Calculated properties

1. bare monoclinic HfO2(001), ordered monolayer of the phosphonic acid C11H25O3P (R-PO(OH)2 → RPO3H* + H*, R = undecyl, H* on a surface anion), 3.79 molecules per nm², 1 per cell: r²SCAN+rVV10 on rev-vdW-DF2 geometries (remark: not checked against measurements; includes a rearrangement of the surface) average reaction energy per adsorbate (uncoated surface and gas as reference, negative = favourable) -4.67 eV
2. Cu(111) (clean surface), ordered monolayer of the phosphonic acid C6H6F9O3P (R-PO(OH)2 → RPO3H* + ½ H2, R = 1H,1H,2H,2H-perfluorohexyl), 2-molecule cell, 3.64 molecules/nm²: BEEF-vdW on rev-vdW-DF2 geometries (remark: not checked against measurements) average reaction energy per adsorbate (uncoated surface and gas as reference, negative = favourable) -1.32 eV, work function of the bare surface 4.97 eV
3. bare α-Al2O3(0001), ordered monolayer of the thiol C6H6S (R-SH → RS* + H*, R = phenyl, H* on a surface anion), 3.41 molecules per nm², 2 per cell: BEEF-vdW on rev-vdW-DF2 geometries (remark: not checked against measurements) average reaction energy per adsorbate (uncoated surface and gas as reference, negative = favourable) -1.56 eV